Calculated properties

Q: What does SevenNet-0 (machine-learned potential) give for InYN2 in Imm2?
A: The formation energy from the elements is -0.8 eV atom⁻¹.

Q: What does vdW-DF give for Ni2Al in P-3m1 (remark: doubtful: it includes the strain energy of another functional's geometry)?
A: The formation energy from the elements is -0.5 eV atom⁻¹.

Q: What does PBE give for In3Ag2Au in Amm2 (remark: doubtful: it includes the strain energy of another functional's geometry)?
A: The formation energy from the elements is 0.1 eV atom⁻¹.

Q: What does SevenNet-l3i5 (machine-learned potential) give for TiCoRuSi6 in Imm2?
A: The formation energy from the elements is -0.4 eV atom⁻¹.

Q: What does SevenNet-l3i5 (machine-learned potential) give for AlLu2YN4 in R3m?
A: The formation energy from the elements is -1.6 eV atom⁻¹.

Task: estimate the LDA result for PbGe15 in P3m1.
Answer: formation energy from the elements 0.1 eV atom⁻¹

Task: estimate the LDA result for InSbSe2 in I4/mcm.
Answer: formation energy from the elements -0.1 eV atom⁻¹

Task: estimate the MACE-MPA-0 (machine-learned potential) result for cadmium metastannate (CdSnO3) in C2/m.
Answer: formation energy from the elements -1.5 eV atom⁻¹

Q: What does LDA give for HgY in Pm-3m?
A: The formation energy from the elements is -0.7 eV atom⁻¹.

Task: estimate the PBEsol result for Al10TiNb in R-3.
Answer: formation energy from the elements -0.2 eV atom⁻¹

Task: estimate the r²SCAN+rVV10 result for ordered W0.5Mo0.5STe in Pm (remark: doubtful: it includes the strain energy of another functional's geometry).
Answer: formation energy from the elements -0.5 eV atom⁻¹

Q: What does PBEsol give for CuSnPF in P4/mmm?
A: The formation energy from the elements is -0.7 eV atom⁻¹.

Q: What does r2SCAN give for TiZr5N6 in Pmmm (remark: doubtful: it includes the strain energy of another functional's geometry)?
A: The formation energy from the elements is -2.0 eV atom⁻¹.

Q: What does optB88-vdW give for ZnGaScO4 in R3m (remark: doubtful: it includes the strain energy of another functional's geometry)?
A: The formation energy from the elements is -2.6 eV atom⁻¹.

Task: estimate the PBEsol result for NiPtFeMn in Pmmm (remark: not the ground state).
Answer: formation energy from the elements -0.1 eV atom⁻¹

Task: estimate the PET-OMat-S (machine-learned potential) result for SnHfC2 in P3m1.
Answer: formation energy from the elements 0.2 eV atom⁻¹

Q: What does MACE-MPA-0 (machine-learned potential) give for Hf3TiO8 in P2/m?
A: The formation energy from the elements is -3.6 eV atom⁻¹.

Q: What does r2SCAN give for AgLa3GeS7 in P63?
A: The formation energy from the elements is -1.8 eV atom⁻¹.

Task: estimate the PBEsol result for Pd2PtFe3 in P4/mmm (remark: doubtful: it includes the strain energy of another functional's geometry).
Answer: formation energy from the elements -0.1 eV atom⁻¹

Task: estimate the PW91 result for ReTlS4 in I41/amd (remark: doubtful: it includes the strain energy of another functional's geometry).
Answer: formation energy from the elements -0.3 eV atom⁻¹

Q: What does PBEsol give for Lu3GaO6 in R3?
A: The formation energy from the elements is -3.1 eV atom⁻¹.

Task: estimate the PBE result for TiSi3O8 in C222.
Answer: formation energy from the elements -2.6 eV atom⁻¹

Q: What does PBEsol give for HgCuNaTe2 in P-4m2?
A: The formation energy from the elements is -0.2 eV atom⁻¹.

Task: estimate the PBE result for ordered Sn2Si0.5Ge0.5P4 in Pm.
Answer: formation energy from the elements 0.2 eV atom⁻¹